Crystal, Space group, System, Theory, Remark, E_surf [J/m^2]
monoclinic Ge2Pd3Pt (001), C2/c, 7.6 Å film, SevenNet-0 (machine-learned potential), -, 0.9
tetragonal AlPt5 (110), P4/mmm, 9.8 Å film, LDA+SOC, doubtful: it includes the strain energy of another functional's geometry, 2.2
hexagonal AgAu3Pd3 (10-10), P6_3/m, 12.9 Å film, r2SCAN+SOC, doubtful: it includes the strain energy of another functional's geometry, 1.3
cubic ordered LaIn0.5Ga0.5 (110), Fm-3m, 16.2 Å film, DFT (r2SCAN), -, 0.9